Calculated properties

CaCs$_{2}$O$_{7}$U$_{2}$ (I4/mmm, #139) / r2SCAN+U / mean Cs Bader volume: 34.3 Å3 / mean Ca Bader volume: 14.0 Å3 / mean U Bader volume: 15.3 Å3 / mean O Bader volume: 15.7 Å3